dissociation of adsorbed SiH3F into adsorbed SiH2F and H on Mo(111) | optB88-vdW//rev-vdW-DF2 (remark: not checked against measurements) | Δ_rE for separately adsorbed species -1.43 eV
loss of H from cyclo[C(C(C)(CH3))CHCHC(CH2)CHCH]* to the surface, giving cyclo[C(C(C)(CH3))CHCC(CH2)CHCH]* + H*, on Ru(0001) | rev-vdW-DF2 (remark: not checked against measurements) | Δ_rE for separately adsorbed species 0.30 eV